Computed values

## 1T-hafnium(IV) sulfide (P-3m1), Hf-site vanadium
DD-RSH-CAM results
remark: a charge may not be stable; this method missed its lab check
lowest value of q among the stable charge states: -2 e